DFT results

compound & symmetry & theory & magnetization M [Bohr magnetons per atom] \\
\hline
zinc selenate & No. 62 & r2SCAN+rVV10 & 0.00 \\